{"compound": "reaction N(CH3)2* + NH3* → HN(CH3)2* + NH2* on N-terminated ε-TaN(10-11)", "method": "rev-vdW-DF2", "breaking N-H bond distance at the TS [Å]": 1.31, "nitrogen-hydrogen distance in the activated complex (bond being formed) [Å]": 1.30, "magnitude of the imaginary vibrational wavenumber at the saddle point, slab kept rigid [cm⁻¹]": 1078, "Bader charge on the adsorbate in the transition state (net) [e]": -0.53, "ZPVE correction to the forward barrier height [eV]": -0.12}
{"compound": "the reaction NHN* → N2* + H* on Ir(111)", "method": "rev-vdW-DF2", "remark": "the saddle is mainly another motion than the bond's breaking", "breaking N-H bond distance at the TS [Å]": 1.07, "magnitude of the imaginary vibrational wavenumber at the saddle point, slab kept rigid [cm⁻¹]": 130, "Bader charge on the adsorbate in the transition state (net) [e]": -0.14, "ZPVE correction to the forward barrier height [eV]": -0.08}